At the r2SCAN+rVV10 level, BPSe2S2 (P1) shows a magnetic moment of 0.00 μB per atom.
According to PBE, ScNi4Ga2 (P4_2/mnm) has a magnetic moment of 0.00 μB per atom.
According to r2SCAN, TaReSi3 (P4/nmm) has a magnetic moment of 0.00 μB per atom.
According to r2SCAN+rVV10, ZnInIO6 (P-31c) has a magnetic moment of 0.00 μB per atom.